Calculations on TiV2NbO8 (Cmm2) (strained +2.25% in shear between [001] and [100]) with PET-OMat-S (machine-learned potential) yield an energy relative to the unstrained cell of 1.486 meV/atom and a shear stress of 1.973 GPa.

With PET-OMat-S (machine-learned potential), we obtain for Cr3MnSe4 (P2/m) (+3.6% uniaxial strain along [100], other dimensions held) an energy relative to the unstrained cell of 6.030 meV/atom and a uniaxial stress, positive in tension of 2.984 GPa.

Calculations on wurtzite CdSe (P63mc) (+2% uniaxial strain along [0001]) with PET-OMat-S (machine-learned potential) yield an energy relative to the unstrained cell of 2.134 meV/atom and a uniaxial stress, positive in tension of 1.139 GPa.

Calculations on Cu3In2AlO6 (C2/m) ((010) plane strained biaxially by +4.5%, remaining dimensions unchanged) with MACE-MPA-0 (machine-learned potential) yield an energy relative to the unstrained cell of 51.22 meV/atom and a mean in-plane stress, positive in tension of 12.65 GPa.

With PBE+D3(BJ), we obtain for ordered Ga0.5Al0.5P (P3m1) ([11-20] axis strained uniaxially by -3%) an energy relative to the unstrained cell of 8.031 meV/atom and a uniaxial stress, positive in tension of -4.235 GPa.

Calculations on Ga6AlN7 (C2/m) (+1% isotropic strain within the (100) plane) with PBE yield an energy relative to the unstrained cell of 2.100 meV/atom and a mean in-plane stress, positive in tension of 3.448 GPa.

With PET-OMat-S+D3(BJ) (machine-learned potential), we obtain for In2PAs (P3m1) (+1% biaxial strain in the (0001) plane) an energy relative to the unstrained cell of 2.046 meV/atom and a mean in-plane stress, positive in tension of 1.192 GPa.

With PET-OMAD-S (machine-learned potential), we obtain for CsTlF3 (Fm-3m) (-1.6% isotropic strain within the (110) plane) an energy relative to the unstrained cell of 1.716 meV/atom and a mean in-plane stress, positive in tension of -0.833 GPa.